At the r2SCAN level, Ga5Al3N7As (P3m1) (remark: doubtful: it includes the strain energy of another functional's geometry) shows a formation energy of -0.85 eV/atom.
At the HSE06 level, V8CrMn (C2/m) shows a formation energy of 0.16 eV/atom.
According to SevenNet-l3i5 (machine-learned potential), Cd4Bi3SbO14 (C2/m) has a formation energy of -0.99 eV/atom.
According to r2SCAN, Rb2TaBr2I4 (I4/mmm) has a formation energy of -1.34 eV/atom.
According to PBEsol, the nickel vanadium oxide Ni2V2O7 (C2/c) (remark: not the ground state; doubtful: it includes the strain energy of another functional's geometry) has a formation energy of -1.81 eV/atom.
At the PBEsol level, Cd4Sb2Se (I4/mmm) shows a formation energy of 0.18 eV/atom.
At the r2SCAN level, Ba2GeTe3 (P-3m1) shows a formation energy of -1.31 eV/atom.
According to HSE06, the strontium lanthanum telluride SrLa3Te4 (Cmmm) (remark: doubtful: it includes the strain energy of another functional's geometry) has a formation energy of -1.82 eV/atom.
At the PBEsol level, YBi2Cu3O6 (C2/m) shows a formation energy of -1.41 eV/atom.
At the HSE06 level, Ni2Co5Cu intermetallic (Cmmm) (remark: doubtful: it includes the strain energy of another functional's geometry) shows a formation energy of 0.01 eV/atom.
At the SevenNet-0 (machine-learned potential) level, the rubidium thallium scandium sulfide RbTlSc2S4 (P-6m2) shows a formation energy of -1.56 eV/atom.
At the SCAN level, SrLi2GeS3Se (Cm) (remark: doubtful: it includes the strain energy of another functional's geometry) shows a formation energy of -1.42 eV/atom.
At the r2SCAN level, the strontium calcium ruthenium oxide SrCaRu2O6 (P4/mmm) shows a formation energy of -2.02 eV/atom.
According to r2SCAN, Zn2Pb5S5Se2 (Cm) has a formation energy of -0.67 eV/atom.
According to PET-OMat-S (machine-learned potential), Pt3B2 (Imma) has a formation energy of -0.12 eV/atom.
According to SevenNet-0 (machine-learned potential), LiP3O8 (C2/m) has a formation energy of -2.03 eV/atom.